Relaxed structures from a DFT study of an Al vacancy near the interface of pseudomorphic Al0.5Ga0.5N on GaN(0001)

They can include metastable forms and reference structures, such as a clean host or a free molecule. Learned potentials proposed many of the starting structures, and made any amorphous part.

A periodic cell (Al39Ga120N160, charge +4, net moment 1 μB), relaxed in HSE06:
319
Lattice="12.7344 0 0 0 11.0283 0 0 0 25.6158" pbc="T T T"
N 0.026 1.833 0.708
N 3.195 1.836 0.652
N 6.381 1.835 0.727
N 9.568 1.835 0.687
N 1.605 4.591 0.686
N 4.789 4.593 0.737
N 7.972 4.591 0.689
N 11.161 4.593 0.729
N 0.013 7.35 0.688
N 6.377 7.347 0.69
N 3.197 7.351 0.733
N 9.567 7.351 0.731
N 1.608 10.118 0.709
N 4.787 10.109 0.679
N 7.976 10.107 0.734
N 11.155 10.107 0.686
Ga 1.615 0.922 1.366
Ga 4.782 0.915 1.353
Ga 7.981 0.918 1.371
Ga 11.155 0.914 1.354
Ga 0.017 3.672 1.368
Ga 3.191 3.666 1.358
Ga 6.391 3.675 1.374
Ga 9.56 3.671 1.36
Ga 1.598 6.43 1.365
Ga 4.794 6.438 1.378
Ga 7.968 6.428 1.359
Ga 11.16 6.434 1.372
Ga 0.009 9.189 1.353
Ga 3.201 9.196 1.365
Ga 6.376 9.186 1.358
Ga 9.57 9.19 1.373
N 1.604 0.92 3.305
N 4.778 0.919 3.298
N 7.968 0.92 3.311
N 11.153 0.918 3.3
N 0.011 3.673 3.308
N 3.188 3.671 3.3
N 6.375 3.676 3.312
N 9.558 3.674 3.305
N 1.598 6.43 3.307
N 4.783 6.433 3.315
N 7.965 6.432 3.304
N 11.153 6.433 3.312
N 0.009 9.191 3.3
N 3.191 9.192 3.306
N 6.371 9.19 3.303
N 9.562 9.191 3.313
Ga 0.008 1.836 3.949
Ga 6.373 1.836 3.947
Ga 9.561 1.837 3.949
Ga 4.78 4.593 3.948
Ga 7.968 4.595 3.949
Ga 11.15 4.593 3.947
Ga 0.007 7.354 3.95
Ga 3.189 7.353 3.948
Ga 9.557 7.351 3.946
Ga 1.599 10.11 3.948
Ga 4.782 10.11 3.949
Ga 7.965 10.108 3.945
Ga 11.152 10.11 3.95
Ga 3.192 1.837 3.954
Ga 1.599 4.592 3.951
Ga 6.376 7.353 3.95
N 0.003 1.837 5.904
N 3.183 1.838 5.906
N 6.365 1.837 5.9
N 9.554 1.837 5.901
N 1.594 4.593 5.904
N 4.774 4.594 5.901
N 7.96 4.595 5.899
N 11.146 4.594 5.9
N 0.002 7.356 5.902
N 3.184 7.355 5.901
N 6.368 7.353 5.9
N 9.551 7.352 5.899
N 1.593 10.112 5.903
N 4.775 10.112 5.903
N 7.959 10.109 5.897
N 11.146 10.111 5.904
Ga 1.592 0.919 6.539
Ga 4.775 0.92 6.536
Ga 7.959 0.918 6.528
Ga 11.144 0.921 6.534
Ga 0 3.675 6.534
Ga 3.185 3.675 6.536
Ga 6.368 3.676 6.529
Ga 9.551 3.676 6.528
Ga 1.593 6.434 6.528
Ga 4.776 6.434 6.529
Ga 7.959 6.434 6.529
Ga 11.142 6.434 6.527
Ga 0.002 9.193 6.534
Ga 3.183 9.192 6.534
Ga 6.368 9.191 6.528
Ga 9.55 9.19 6.528
N 1.586 0.92 8.51
N 4.766 0.923 8.5
N 7.952 0.92 8.49
N 11.139 0.923 8.499
N 3.179 3.673 8.501
N 6.362 3.677 8.49
N 9.543 3.678 8.487
N 12.728 3.673 8.502
N 1.587 6.435 8.487
N 4.771 6.435 8.491
N 7.953 6.435 8.488
N 11.136 6.435 8.489
N 3.175 9.194 8.502
N 6.362 9.193 8.488
N 9.543 9.192 8.49
N 12.733 9.195 8.499
Ga 3.177 1.839 9.125
Ga 6.362 1.841 9.11
Ga 9.54 1.842 9.107
Ga 12.728 1.837 9.124
Ga 1.587 4.6 9.106
Ga 4.773 4.597 9.11
Ga 7.953 4.598 9.109
Ga 11.13 4.598 9.107
Ga 3.178 7.351 9.108
Ga 6.364 7.356 9.109
Ga 9.542 7.353 9.109
Ga 12.728 7.351 9.104
Ga 1.585 10.112 9.126
Ga 4.774 10.11 9.109
Ga 7.951 10.111 9.112
Ga 11.133 10.11 9.106
N 3.166 1.838 11.122
N 6.353 1.841 11.081
N 9.533 1.844 11.075
N 12.724 1.835 11.122
N 1.583 4.604 11.075
N 4.768 4.597 11.081
N 7.947 4.598 11.077
N 11.122 4.597 11.076
N 3.172 7.352 11.079
N 6.361 7.359 11.076
N 9.534 7.354 11.079
N 12.723 7.353 11.072
N 1.579 10.117 11.125
N 4.771 10.112 11.078
N 7.943 10.113 11.084
N 11.127 10.111 11.075
Ga 1.579 0.923 11.71
Ga 4.777 0.913 11.695
Ga 7.943 0.923 11.693
Ga 11.106 0.913 11.686
Ga 3.173 3.697 11.69
Ga 6.361 3.677 11.692
Ga 9.531 3.678 11.699
Ga 12.719 3.699 11.672
Ga 1.578 6.441 11.693
Ga 4.773 6.439 11.684
Ga 7.944 6.433 11.7
Ga 11.126 6.438 11.683
Ga 3.192 9.185 11.682
Ga 6.357 9.19 11.705
Ga 9.532 9.19 11.687
Ga 12.704 9.182 11.685
N 0.004 3.723 13.643
N 4.743 0.9 13.682
N 7.959 0.94 13.669
N 11.065 0.899 13.674
N 3.145 3.689 13.674
N 6.385 3.686 13.667
N 9.5 3.66 13.684
N 1.546 6.429 13.677
N 7.912 6.416 13.682
N 4.8 6.458 13.654
N 11.148 6.457 13.653
N 3.221 9.198 13.659
N 6.32 9.18 13.692
N 9.559 9.211 13.656
N 12.67 9.162 13.672
N 1.6 0.941 13.862
Al 9.506 1.845 14.246
Al 3.243 1.892 14.192
Ga 12.619 1.898 14.186
Al 1.571 4.613 14.226
Ga 4.784 4.615 14.246
Al 7.941 4.599 14.247
Ga 11.107 4.615 14.248
Al 12.706 7.34 14.236
Al 6.359 7.359 14.243
Ga 1.577 10.007 14.193
Al 11.11 10.106 14.237
Ga 6.354 1.84 14.275
Ga 3.182 7.338 14.25
Ga 9.529 7.359 14.251
Al 4.77 10.115 14.256
Ga 7.945 10.113 14.258
Al 1.562 0.927 16.052
N 3.153 1.859 16.137
N 1.532 4.588 16.135
N 12.682 7.34 16.148
N 9.482 1.82 16.16
N 12.716 1.871 16.212
N 4.799 4.623 16.219
N 7.905 4.574 16.158
N 11.149 4.616 16.224
N 6.325 7.345 16.152
N 3.2 7.37 16.23
N 9.561 7.375 16.224
N 1.606 10.112 16.221
N 4.721 10.114 16.188
N 7.972 10.132 16.234
N 11.094 10.096 16.15
N 6.338 1.843 16.28
Ga 11.096 0.913 16.747
Ga 3.158 3.702 16.719
Al 12.717 3.694 16.744
Ga 12.698 9.188 16.748
Ga 4.695 0.927 16.802
Al 7.926 0.917 16.785
Al 6.354 3.681 16.781
Ga 9.52 3.676 16.773
Ga 1.563 6.441 16.76
Al 4.779 6.445 16.764
Ga 7.939 6.431 16.774
Al 11.12 6.442 16.76
Al 3.178 9.187 16.761
Ga 6.356 9.188 16.774
Al 9.534 9.193 16.775
N 7.938 0.934 18.694
N 11.075 0.899 18.732
N 0.018 3.716 18.663
N 6.395 3.688 18.695
N 9.508 3.651 18.75
N 3.149 3.989 18.652
N 1.532 6.446 18.745
N 7.929 6.412 18.746
N 4.832 6.471 18.675
N 11.151 6.46 18.667
N 3.228 9.179 18.678
N 6.343 9.175 18.748
N 9.581 9.219 18.681
N 12.684 9.175 18.733
N 4.612 0.909 18.923
Al 9.478 1.838 19.318
Ga 4.846 4.641 19.324
Al 7.958 4.601 19.325
Ga 11.086 4.647 19.32
Al 1.522 4.65 19.325
Ga 3.21 7.285 19.32
Al 12.681 7.325 19.311
Al 6.391 7.35 19.318
Ga 9.54 7.368 19.323
Ga 7.969 10.11 19.335
Al 11.115 10.104 19.328
Ga 6.399 1.885 19.389
Ga 12.404 2.037 19.404
Ga 1.604 9.738 19.416
Al 4.79 9.987 19.37
N 3.39 1.192 19.526
N 3.32 1.374 20.773
N 9.547 1.813 21.205
N 0.065 1.851 21.235
N 1.56 4.574 21.206
N 7.941 4.567 21.215
N 6.368 7.321 21.208
N 12.694 7.329 21.201
N 4.784 10.018 21.233
N 11.119 10.085 21.211
N 6.457 1.861 21.314
N 4.843 4.622 21.279
N 11.192 4.601 21.273
N 3.227 7.349 21.279
N 9.595 7.364 21.28
N 1.627 10.073 21.267
N 8.011 10.124 21.29
Al 1.567 0.852 21.787
Ga 4.94 0.818 21.881
Al 8.018 0.908 21.89
Ga 11.117 0.882 21.892
Al 0.013 3.694 21.893
Al 6.415 3.681 21.901
Ga 9.553 3.665 21.877
Ga 7.977 6.414 21.878
Al 11.145 6.427 21.876
Ga 1.564 6.478 21.883
Al 4.831 6.475 21.88
Ga 6.421 9.145 21.894
Al 3.232 9.156 21.903
Al 9.565 9.178 21.875
Ga 12.684 9.156 21.899
Ga 3.197 4.016 21.961
N 1.675 0.946 23.651
N 4.761 0.895 23.783
N 8.022 0.934 23.765
N 11.139 0.897 23.814
N 0.053 3.689 23.753
N 3.168 3.658 23.798
N 6.423 3.696 23.77
N 9.536 3.651 23.816
N 1.571 6.408 23.814
N 7.943 6.409 23.82
N 11.196 6.448 23.754
N 4.827 6.45 23.756
N 3.236 9.2 23.762
N 6.357 9.164 23.826
N 9.608 9.207 23.756
N 12.72 9.169 23.82
Ga 0.035 1.836 24.395
Al 3.205 1.824 24.389
Ga 6.407 1.842 24.417
Al 9.569 1.837 24.425
Al 1.579 4.597 24.436
Ga 4.833 4.608 24.438
Al 7.982 4.594 24.424
Ga 11.156 4.598 24.415
Al 0.004 7.344 24.427
Ga 3.206 7.345 24.424
Al 6.389 7.346 24.427
Ga 9.573 7.353 24.413
Ga 1.62 10.11 24.396
Al 4.794 10.092 24.42
Ga 7.99 10.107 24.421
Al 11.151 10.101 24.425

A periodic cell (Al39Ga120N160, charge +3), relaxed in HSE06:
319
Lattice="12.7344 0 0 0 11.0283 0 0 0 25.6158" pbc="T T T"
N 3.196 1.836 0.647
N 0.027 1.833 0.704
N 6.382 1.835 0.723
N 9.568 1.835 0.685
N 1.606 4.59 0.677
N 4.788 4.593 0.728
N 7.973 4.591 0.686
N 11.161 4.593 0.726
N 0.013 7.35 0.685
N 6.377 7.347 0.688
N 3.198 7.351 0.729
N 9.568 7.351 0.73
N 1.609 10.117 0.707
N 4.787 10.109 0.677
N 7.977 10.108 0.733
N 11.155 10.107 0.684
Ga 4.782 0.915 1.345
Ga 11.157 0.914 1.347
Ga 3.191 3.667 1.347
Ga 0.01 9.189 1.347
Ga 1.616 0.922 1.358
Ga 7.981 0.919 1.364
Ga 0.019 3.673 1.359
Ga 6.389 3.676 1.365
Ga 9.561 3.671 1.353
Ga 1.599 6.429 1.355
Ga 4.793 6.436 1.369
Ga 7.968 6.428 1.353
Ga 11.161 6.434 1.366
Ga 3.201 9.194 1.358
Ga 6.376 9.185 1.351
Ga 9.571 9.19 1.368
N 1.604 0.92 3.3
N 4.778 0.919 3.293
N 7.969 0.921 3.308
N 11.153 0.919 3.297
N 0.011 3.673 3.303
N 3.189 3.671 3.294
N 6.375 3.676 3.307
N 9.558 3.674 3.301
N 1.598 6.429 3.301
N 4.783 6.433 3.31
N 7.965 6.432 3.301
N 11.153 6.433 3.309
N 0.009 9.191 3.296
N 3.191 9.192 3.302
N 6.371 9.19 3.3
N 9.562 9.191 3.311
Ga 0.009 1.836 3.944
Ga 3.192 1.837 3.948
Ga 6.373 1.836 3.941
Ga 9.561 1.838 3.945
Ga 1.6 4.593 3.946
Ga 4.78 4.593 3.942
Ga 7.967 4.595 3.945
Ga 11.151 4.593 3.942
Ga 0.008 7.354 3.945
Ga 3.189 7.353 3.942
Ga 6.375 7.353 3.945
Ga 9.557 7.351 3.943
Ga 1.599 10.11 3.943
Ga 4.782 10.111 3.944
Ga 7.965 10.108 3.941
Ga 11.153 10.111 3.946
N 0.003 1.837 5.899
N 3.184 1.838 5.901
N 6.366 1.837 5.896
N 9.554 1.838 5.898
N 1.594 4.594 5.899
N 4.774 4.595 5.896
N 7.96 4.596 5.896
N 11.146 4.594 5.896
N 0.002 7.356 5.898
N 3.184 7.356 5.896
N 6.368 7.353 5.897
N 9.552 7.353 5.896
N 1.593 10.113 5.898
N 4.775 10.112 5.899
N 7.96 10.11 5.895
N 11.146 10.112 5.901
Ga 1.592 0.92 6.537
Ga 4.775 0.921 6.534
Ga 7.959 0.919 6.527
Ga 11.145 0.921 6.533
Ga 0 3.675 6.532
Ga 3.185 3.675 6.533
Ga 6.368 3.676 6.527
Ga 9.551 3.677 6.527
Ga 1.593 6.435 6.526
Ga 4.776 6.434 6.527
Ga 7.959 6.434 6.528
Ga 11.143 6.434 6.526
Ga 0.003 9.193 6.533
Ga 3.183 9.193 6.533
Ga 6.368 9.191 6.527
Ga 9.55 9.191 6.527
N 1.586 0.921 8.505
N 4.766 0.923 8.496
N 7.952 0.92 8.487
N 11.139 0.924 8.497
N 3.179 3.674 8.496
N 6.362 3.678 8.486
N 9.543 3.678 8.485
N 12.728 3.674 8.498
N 1.587 6.435 8.484
N 4.77 6.436 8.487
N 7.953 6.435 8.486
N 11.136 6.436 8.486
N 3.175 9.195 8.498
N 6.362 9.193 8.486
N 9.543 9.193 8.488
N 12.733 9.196 8.496
Ga 3.177 1.839 9.127
Ga 6.361 1.842 9.113
Ga 9.54 1.843 9.11
Ga 12.729 1.838 9.127
Ga 1.587 4.6 9.107
Ga 4.773 4.598 9.112
Ga 7.952 4.598 9.112
Ga 11.131 4.598 9.109
Ga 3.178 7.352 9.111
Ga 6.363 7.356 9.111
Ga 9.542 7.354 9.112
Ga 12.729 7.352 9.107
Ga 1.586 10.113 9.129
Ga 4.774 10.111 9.112
Ga 7.95 10.112 9.115
Ga 11.134 10.111 9.109
N 3.166 1.839 11.114
N 6.352 1.841 11.079
N 9.533 1.844 11.075
N 12.725 1.835 11.118
N 1.583 4.605 11.07
N 4.768 4.598 11.076
N 7.947 4.599 11.076
N 11.122 4.598 11.075
N 3.172 7.352 11.078
N 6.36 7.36 11.075
N 9.534 7.354 11.078
N 12.724 7.354 11.07
N 1.58 10.119 11.121
N 4.77 10.113 11.076
N 7.942 10.114 11.084
N 11.128 10.112 11.074
Ga 1.582 0.925 11.724
Ga 4.774 0.916 11.702
Ga 7.941 0.924 11.699
Ga 11.108 0.915 11.692
Ga 3.173 3.696 11.695
Ga 6.358 3.678 11.7
Ga 9.531 3.679 11.704
Ga 12.721 3.699 11.679
Ga 1.579 6.44 11.7
Ga 4.771 6.437 11.691
Ga 7.943 6.433 11.705
Ga 11.127 6.438 11.688
Ga 3.19 9.185 11.688
Ga 6.356 9.191 11.71
Ga 9.533 9.192 11.692
Ga 12.706 9.183 11.691
N 0.005 3.723 13.643
N 4.741 0.903 13.681
N 7.958 0.941 13.67
N 11.066 0.901 13.676
N 3.144 3.689 13.665
N 6.382 3.687 13.667
N 9.5 3.661 13.684
N 1.547 6.427 13.677
N 7.912 6.417 13.682
N 4.799 6.457 13.653
N 11.149 6.458 13.653
N 3.22 9.199 13.661
N 6.319 9.181 13.693
N 9.559 9.213 13.657
N 12.672 9.164 13.674
N 1.601 0.944 13.842
Al 3.241 1.9 14.214
Ga 12.626 1.897 14.197
Al 1.578 4.609 14.245
Al 12.71 7.34 14.244
Ga 1.579 10.016 14.203
Al 11.111 10.107 14.243
Ga 6.349 1.843 14.287
Al 9.506 1.846 14.253
Ga 4.775 4.612 14.27
Al 7.937 4.599 14.254
Ga 11.11 4.614 14.256
Ga 3.182 7.336 14.262
Al 6.355 7.357 14.25
Ga 9.529 7.359 14.258
Al 4.767 10.119 14.265
Ga 7.943 10.115 14.266
Al 1.571 0.934 16.089
N 3.152 1.865 16.136
N 1.531 4.587 16.137
N 9.48 1.822 16.164
N 12.716 1.871 16.216
N 4.8 4.622 16.221
N 7.905 4.575 16.161
N 11.147 4.617 16.226
N 6.324 7.346 16.153
N 12.684 7.342 16.151
N 3.2 7.369 16.232
N 9.561 7.378 16.226
N 1.606 10.115 16.225
N 4.721 10.116 16.192
N 7.971 10.134 16.237
N 11.094 10.098 16.153
N 6.334 1.842 16.285
Ga 4.68 0.934 16.82
Al 7.922 0.921 16.794
Ga 11.096 0.915 16.755
Al 6.345 3.686 16.794
Ga 9.518 3.68 16.782
Al 12.724 3.702 16.755
Ga 1.566 6.428 16.782
Al 4.778 6.436 16.783
Ga 7.936 6.431 16.781
Al 11.123 6.444 16.766
Al 3.181 9.184 16.769
Ga 6.353 9.188 16.782
Al 9.534 9.195 16.782
Ga 12.699 9.186 16.757
Ga 3.155 3.712 16.851
N 7.936 0.939 18.701
N 11.079 0.906 18.737
N 0.014 3.729 18.667
N 6.39 3.695 18.701
N 3.14 3.861 18.718
N 7.933 6.415 18.75
N 4.846 6.482 18.682
N 11.148 6.467 18.671
N 3.23 9.173 18.681
N 9.582 9.225 18.686
N 12.684 9.182 18.738
N 9.506 3.657 18.756
N 1.519 6.456 18.755
N 6.35 9.177 18.753
N 4.609 0.89 18.935
Al 9.477 1.845 19.32
Al 1.609 4.612 19.295
Ga 4.753 4.601 19.287
Al 7.943 4.602 19.326
Ga 11.098 4.65 19.319
Ga 3.21 7.263 19.312
Al 6.386 7.345 19.321
Al 12.685 7.322 19.315
Ga 9.54 7.37 19.325
Ga 7.968 10.116 19.337
Al 11.118 10.11 19.331
Ga 6.379 1.895 19.385
Ga 12.419 2.05 19.399
Ga 1.612 9.738 19.416
Al 4.79 9.981 19.372
N 3.377 1.141 19.544
N 3.313 1.339 20.787
N 0.068 1.85 21.235
N 9.548 1.815 21.209
N 1.555 4.586 21.208
N 7.943 4.569 21.219
N 6.373 7.322 21.215
N 12.688 7.331 21.207
N 4.789 10.011 21.24
N 11.119 10.088 21.215
N 6.457 1.861 21.316
N 4.847 4.627 21.279
N 11.19 4.604 21.277
N 3.227 7.347 21.28
N 9.595 7.367 21.285
N 1.624 10.062 21.272
N 8.012 10.126 21.294
Al 1.575 0.847 21.778
Ga 4.94 0.817 21.875
Al 8.017 0.912 21.886
Ga 11.123 0.887 21.886
Al 0.02 3.7 21.881
Al 6.406 3.687 21.889
Ga 9.553 3.668 21.871
Ga 3.198 4.005 21.924
Ga 7.977 6.414 21.875
Al 11.145 6.428 21.874
Ga 1.565 6.47 21.87
Al 4.831 6.465 21.868
Al 3.233 9.148 21.899
Ga 6.422 9.143 21.892
Al 9.566 9.181 21.874
Ga 12.685 9.154 21.897
N 1.674 0.944 23.65
N 0.052 3.689 23.749
N 4.762 0.894 23.783
N 8.023 0.935 23.765
N 11.14 0.898 23.813
N 3.168 3.654 23.782
N 6.424 3.696 23.766
N 9.537 3.651 23.817
N 1.571 6.41 23.813
N 7.945 6.409 23.822
N 11.195 6.448 23.756
N 4.829 6.452 23.754
N 3.237 9.2 23.762
N 6.359 9.164 23.83
N 9.608 9.208 23.758
N 12.719 9.17 23.823
Ga 0.037 1.837 24.384
Al 3.205 1.827 24.378
Ga 6.406 1.843 24.408
Al 9.57 1.838 24.418
Al 1.583 4.595 24.419
Ga 4.828 4.606 24.42
Al 7.981 4.593 24.417
Ga 11.158 4.596 24.407
Al 0.006 7.343 24.42
Ga 3.206 7.343 24.414
Al 6.388 7.344 24.421
Ga 9.573 7.353 24.409
Ga 1.621 10.11 24.389
Al 4.795 10.092 24.413
Ga 7.991 10.108 24.415
Al 11.152 10.102 24.42

A periodic cell (Al39Ga120N160, charge +3), relaxed in HSE06:
319
Lattice="12.7344 0 0 0 11.0283 0 0 0 25.6158" pbc="T T T"
N 3.188 1.851 0.649
N 0.016 1.851 0.709
N 6.373 1.851 0.728
N 9.555 1.851 0.686
N 1.598 4.609 0.678
N 4.779 4.609 0.724
N 7.962 4.607 0.687
N 11.15 4.612 0.732
N 0.003 7.371 0.686
N 3.189 7.372 0.731
N 6.369 7.365 0.686
N 9.558 7.368 0.728
N 1.6 10.137 0.706
N 4.778 10.126 0.679
N 7.966 10.124 0.726
N 11.146 10.123 0.683
Ga 4.772 0.931 1.348
Ga 11.146 0.93 1.348
Ga 3.183 3.685 1.346
Ga 0.002 9.207 1.349
Ga 1.606 0.94 1.36
Ga 7.973 0.932 1.367
Ga 0.011 3.693 1.359
Ga 6.377 3.695 1.365
Ga 9.55 3.687 1.355
Ga 1.59 6.446 1.353
Ga 7.959 6.444 1.352
Ga 4.784 6.452 1.365
Ga 11.152 6.453 1.367
Ga 3.19 9.212 1.362
Ga 6.369 9.2 1.352
Ga 9.561 9.206 1.365
N 1.599 0.93 3.302
N 4.773 0.928 3.295
N 7.964 0.929 3.309
N 11.148 0.928 3.297
N 0.006 3.684 3.304
N 3.184 3.68 3.295
N 6.37 3.685 3.307
N 9.553 3.683 3.303
N 1.593 6.439 3.301
N 4.778 6.442 3.308
N 7.96 6.441 3.3
N 11.148 6.444 3.31
N 0.005 9.201 3.298
N 3.186 9.203 3.305
N 6.366 9.199 3.3
N 9.557 9.201 3.309
Ga 0.004 1.846 3.944
Ga 3.187 1.847 3.949
Ga 6.368 1.845 3.942
Ga 9.557 1.846 3.946
Ga 1.596 4.602 3.946
Ga 4.775 4.602 3.942
Ga 7.963 4.604 3.945
Ga 11.146 4.602 3.942
Ga 0.004 7.363 3.946
Ga 3.185 7.361 3.942
Ga 6.37 7.36 3.944
Ga 9.553 7.36 3.943
Ga 1.594 10.12 3.945
Ga 4.778 10.119 3.946
Ga 7.961 10.116 3.942
Ga 11.148 10.119 3.946
N 0.003 1.839 5.899
N 3.183 1.84 5.901
N 6.365 1.839 5.896
N 9.554 1.839 5.899
N 1.593 4.596 5.9
N 4.773 4.596 5.896
N 7.96 4.597 5.896
N 11.146 4.596 5.897
N 0.002 7.357 5.899
N 3.184 7.357 5.896
N 6.367 7.354 5.896
N 9.551 7.354 5.896
N 1.593 10.114 5.9
N 4.774 10.113 5.9
N 7.959 10.111 5.894
N 11.146 10.113 5.9
Ga 1.592 0.921 6.537
Ga 4.775 0.922 6.534
Ga 7.959 0.92 6.526
Ga 11.145 0.922 6.533
Ga 0 3.676 6.534
Ga 3.184 3.676 6.534
Ga 6.367 3.678 6.527
Ga 9.551 3.679 6.527
Ga 1.593 6.435 6.527
Ga 4.775 6.435 6.527
Ga 7.959 6.435 6.528
Ga 11.143 6.435 6.528
Ga 0.002 9.193 6.534
Ga 3.182 9.192 6.534
Ga 6.368 9.191 6.527
Ga 9.551 9.191 6.527
N 1.59 0.915 8.505
N 4.77 0.917 8.496
N 7.957 0.914 8.486
N 11.145 0.918 8.497
N 3.182 3.667 8.497
N 6.365 3.673 8.486
N 9.548 3.673 8.486
N 12.732 3.668 8.5
N 1.591 6.427 8.486
N 4.773 6.428 8.487
N 7.957 6.429 8.486
N 11.141 6.429 8.489
N 0.002 9.188 8.498
N 3.178 9.186 8.499
N 6.366 9.184 8.484
N 9.549 9.186 8.487
Ga 0 1.832 9.129
Ga 3.181 1.832 9.127
Ga 6.367 1.836 9.111
Ga 9.547 1.836 9.108
Ga 1.592 4.592 9.112
Ga 4.776 4.59 9.113
Ga 7.957 4.592 9.112
Ga 11.136 4.591 9.112
Ga 0 7.344 9.11
Ga 3.182 7.342 9.114
Ga 6.366 7.347 9.111
Ga 9.546 7.347 9.112
Ga 1.589 10.106 9.128
Ga 4.779 10.103 9.109
Ga 7.955 10.104 9.111
Ga 11.138 10.104 9.108
N 0.002 1.824 11.122
N 3.176 1.825 11.114
N 6.364 1.831 11.076
N 9.546 1.832 11.071
N 1.591 4.589 11.078
N 4.771 4.582 11.079
N 7.954 4.586 11.076
N 11.133 4.584 11.081
N -0.001 7.338 11.076
N 3.179 7.333 11.082
N 6.364 7.34 11.075
N 9.542 7.341 11.079
N 1.586 10.104 11.119
N 4.779 10.096 11.071
N 7.952 10.098 11.076
N 11.136 10.098 11.073
Ga 1.592 0.91 11.724
Ga 4.787 0.9 11.696
Ga 7.955 0.908 11.691
Ga 11.12 0.902 11.691
Ga 3.181 3.678 11.702
Ga 6.364 3.667 11.7
Ga 9.539 3.666 11.703
Ga 12.73 3.685 11.688
Ga 1.587 6.421 11.709
Ga 4.779 6.418 11.699
Ga 7.951 6.42 11.707
Ga 11.133 6.425 11.691
Ga 3.198 9.169 11.681
Ga 6.367 9.173 11.705
Ga 9.541 9.178 11.692
Ga 12.714 9.169 11.691
N 3.228 9.172 13.647
N 4.764 0.877 13.665
N 7.984 0.918 13.652
N 11.087 0.883 13.674
N 9.51 3.645 13.683
N 0.021 3.706 13.661
N 3.153 3.657 13.682
N 6.386 3.681 13.666
N 1.558 6.396 13.695
N 4.806 6.423 13.67
N 7.922 6.4 13.684
N 11.158 6.439 13.657
N 6.336 9.15 13.679
N 12.682 9.141 13.674
N 9.572 9.194 13.656
N 1.618 0.918 13.84
Al 9.524 1.826 14.246
Al 3.267 1.858 14.213
Ga 12.647 1.874 14.203
Al 12.718 7.319 14.246
Ga 1.591 9.991 14.197
Al 4.785 10.088 14.249
Al 11.123 10.089 14.242
Ga 6.379 1.824 14.271
Al 1.595 4.58 14.264
Ga 4.776 4.579 14.287
Al 7.946 4.582 14.254
Ga 11.118 4.596 14.259
Ga 3.194 7.319 14.265
Al 6.364 7.333 14.258
Ga 9.537 7.343 14.26
Ga 7.951 10.094 14.263
Al 1.596 0.898 16.09
N 3.192 1.8 16.134
N 4.739 10.06 16.139
N 6.401 1.842 16.221
N 9.517 1.806 16.151
N 0.013 1.851 16.224
N 1.568 4.545 16.192
N 7.912 4.56 16.16
N 11.161 4.602 16.23
N 3.209 7.343 16.238
N 6.322 7.301 16.163
N 12.697 7.315 16.156
N 9.569 7.359 16.229
N 1.617 10.083 16.216
N 7.979 10.107 16.23
N 11.108 10.079 16.153
N 4.764 4.563 16.285
Al 7.954 0.903 16.783
Ga 11.119 0.899 16.758
Ga 3.152 3.587 16.818
Al 6.365 3.647 16.794
Ga 9.525 3.658 16.777
Al 12.723 3.678 16.767
Ga 1.582 6.417 16.775
Al 4.774 6.401 16.792
Ga 7.942 6.41 16.789
Al 11.128 6.428 16.771
Al 3.206 9.172 16.759
Ga 6.352 9.161 16.791
Al 9.541 9.18 16.781
Ga 12.711 9.168 16.754
Ga 4.79 0.873 16.853
N 4.897 0.789 18.72
N 8.024 0.921 18.679
N 11.117 0.901 18.737
N 0 3.734 18.68
N 6.396 3.671 18.701
N 4.801 6.391 18.701
N 11.157 6.466 18.675
N 3.243 9.175 18.672
N 9.594 9.212 18.683
N 12.698 9.173 18.736
N 9.513 3.649 18.751
N 1.553 6.427 18.754
N 7.932 6.391 18.757
N 6.352 9.108 18.756
N 3.071 3.549 18.933
Ga 6.36 1.794 19.286
Al 9.503 1.837 19.317
Al 7.947 4.579 19.327
Ga 11.074 4.655 19.329
Ga 3.225 7.301 19.334
Al 6.374 7.316 19.321
Al 12.692 7.329 19.318
Ga 9.534 7.368 19.323
Al 4.818 10.112 19.296
Ga 7.956 10.104 19.306
Al 11.123 10.107 19.328
Ga 12.436 2.044 19.419
Ga 4.84 4.567 19.384
Al 1.486 4.666 19.372
Ga 1.628 9.75 19.401
N 2.67 2.356 19.544
N 2.811 2.203 20.785
N 9.532 1.84 21.208
N 7.929 4.579 21.22
N 1.511 4.661 21.239
N 6.344 7.329 21.216
N 12.689 7.377 21.206
N 4.756 10.081 21.211
N 11.106 10.113 21.212
N 1.637 10.168 21.24
N 6.434 1.877 21.279
N 12.718 1.898 21.275
N 11.162 4.642 21.282
N 4.836 4.654 21.316
N 3.216 7.398 21.288
N 9.578 7.385 21.284
N 7.994 10.141 21.28
Al 1.523 0.946 21.783
Ga 5.073 0.762 21.928
Al 8.012 0.931 21.863
Ga 11.092 0.912 21.897
Al 6.395 3.696 21.889
Ga 9.538 3.689 21.878
Al 12.716 3.748 21.903
Ga 3.175 3.869 21.876
Ga 7.96 6.427 21.872
Ga 1.563 6.504 21.891
Al 4.8 6.479 21.887
Al 11.136 6.466 21.874
Al 3.22 9.21 21.886
Ga 6.407 9.151 21.867
Al 9.551 9.201 21.866
Ga 12.684 9.204 21.886
N 1.655 0.98 23.654
N 4.749 0.918 23.784
N 11.12 0.918 23.823
N 8.005 0.956 23.751
N 0.035 3.721 23.765
N 3.152 3.677 23.783
N 6.411 3.714 23.767
N 9.524 3.673 23.822
N 1.56 6.443 23.825
N 7.931 6.43 23.82
N 4.812 6.477 23.765
N 11.186 6.477 23.757
N 3.221 9.234 23.753
N 6.34 9.187 23.814
N 9.595 9.23 23.752
N 12.713 9.202 23.813
Ga 0.016 1.867 24.392
Al 3.185 1.863 24.381
Ga 6.406 1.876 24.42
Al 9.554 1.858 24.42
Al 1.584 4.621 24.414
Ga 4.797 4.623 24.409
Al 7.966 4.615 24.418
Ga 11.143 4.626 24.415
Ga 3.193 7.374 24.416
Al 6.374 7.364 24.418
Ga 9.56 7.375 24.406
Al 12.732 7.373 24.421
Ga 1.608 10.145 24.387
Al 4.777 10.103 24.421
Ga 7.976 10.128 24.406
Al 11.139 10.124 24.419
